Calculated properties

crystal & space group & theory & result & lab value \\
\hline
trigonal TiVMn3Fe4Si3 & P3m1, trigonal & r2SCAN & bulk modulus B 219 GPa & - \\
cubic Ba2MgTaO6 & Fm-3m, cubic & r2SCAN+rVV10 & modulus of rigidity (G) 70 GPa; Young modulus 179 GPa & - \\
tetragonal CuGeSiBAs4 & I-4, tetragonal & r2SCAN & bulk modulus B 90 GPa & - \\
cubic Ta2OF4 & Im-3m, cubic & r2SCAN & calculated density 8.65 g/cm^3; energy relative to the most stable decomposition products 272 meV/atom; cohesive energy (E_coh) 5.95 eV per atom; total DOS at the Fermi energy 0.31 per eV per atom & - \\
trigonal Bi2TeSe2 & P-3m1, trigonal & r2SCAN & formation energy per atom -0.34 eV per atom & Bi2TeSe2 (R-3m): formation enthalpy = -128 kJ/mol \\
trigonal TiN2O2F6 & P-3m1, trigonal & the Bethe-Salpeter equation for an X-ray absorption spectrum (on r2SCAN's bands) & BSE-calculated cross-section σ at the first peak of the oxygen K-edge NEXAFS spectrum 9.79 Mb & - \\
rhombohedral NaGa2As2(01-12) & R-3m, rhombohedral & r2SCAN & vacuum work function 3.55 eV & - \\
monoclinic Ta3NbMo2C2N4 & Pm, monoclinic & r2SCAN & bulk modulus B 315 GPa & - \\